Calculated properties

With r2SCAN+rVV10, we obtain for S1 Sc1 Se1(201) surface (space group Pnma) a surface energy per unit area of 0.6 J m⁻².

Calculations on C1b MnPtSn with r2SCAN yield a bulk modulus B$_{0}$ of 115 GPa.

Calculations on Al4 Cd1 S1 Sb4 (space group R3m) with r2SCAN+rVV10 yield an atomic volume of 28 A^3/atom.

Calculations on Ba1 Fe1 O3 (space group P4/mbm) with r2SCAN yield a G-modulus of 79.4 GPa and an elastic modulus of 196 GPa.